Computed values

Compound	Case	Functional	Remark	Minimum O–Hf bond length [Å]	Longest O–Hf bond [Å]	d(O–Ti_ads) [Å]
pristine monoclinic HfO2(-111)	surface O atom (bonded to 3 Hf, and to Ti of the adsorbate; 1.1 Å below the adsorbate-free surface's top heavy atom) beside the adsorbed product of the step Ti(OiPr)4 → Ti(OiPr)3* + OiPr*, coverage = 0.76/nm2	r²SCAN+rVV10	the product may have lower forms	2.14	2.19	2.14